First-principles data

KNa2BN2 in No. 139; DFT-PBEsol; formation enthalpy -0.55 eV/atom
Pb4S3Te in R3m; r2SCAN+SOC (remark: doubtful: it relaxed to a cell whose proportions differ from the given one's by over 8%); formation enthalpy -0.39 eV/atom
HfZr2Ru3 in No. 123; DFT-HSE06; formation enthalpy -0.93 eV/atom
Nb2WZn in No. 123; DFT-r2SCAN; formation enthalpy -0.04 eV/atom